clean AlN(10-10) surface, N atom (in C2H6N; bonded to 2 C, and to Al of the surface) of the adsorbed product of the step Ti(NMe2)4 → Ti(NMe2)3* + NMe2*, coverage 1.08 per nm² by r2SCAN ΔSCF on r2SCAN+rVV10 geometries (remark: not checked against measurements; the product may have lower forms) → ΔBE(N 1s) vs. N bonded to 2 C and Ti in Ti(NMe2)4(g) -0.29 eV, initial-state part of the N 1s shift (relative to N bonded to 2 C and Ti in gaseous Ti(NMe2)4) 0.50 eV, final-state (screening) part of the N 1s shift (relative to N bonded to 2 C and Ti in gaseous Ti(NMe2)4) -0.79 eV
GaN capped with Si3N4 on its polar surfaces, N atom (bonded to 3 Si at 1.74 to 1.87 Å; 3.5 Å from the defect's centre; 3.7 Å into the amorphous Si3N4 from the interface at the Ga face (0001) of GaN) at an N vacancy (charge -1; 5.3 Å into the amorphous Si3N4 from the interface at the N face (000-1) of GaN) in a stack by HSE06 ΔSCF (remark: atoms' shifts narrowly missed their lab check; one small model of the interface; includes this model's interface dipole) → ΔE_B(N 1s) with respect to the mean E_B inside the GaN without the defect -0.47 eV
fluorinated (-111) face of monoclinic-phase HfO2 carrying 18.3 fluorine atoms per square nanometer, N atom (bonded to 2 C and Si) of intact adsorbed SiH(NMe2)3, coverage 0.76 per nm² by r2SCAN ΔSCF on r2SCAN+rVV10 geometries (remark: not checked against measurements; the surface is metastable, as it has a lower form; a bond of the surface opens) → N 1s core-level shift (CLS) referenced to N with 2 C and one Si as bonded neighbors in the free tris(dimethylamino)silane (3DMAS) molecule 2.96 eV, initial-state contribution to the N 1s core-level shift relative to N bonded to 2 C and Si in gas-phase SiH(NMe2)3 3.74 eV, ΔE_FS, final-state part of the N 1s CLS referenced to N bound to 2 C and Si in gaseous HSi(NMe2)3 -0.78 eV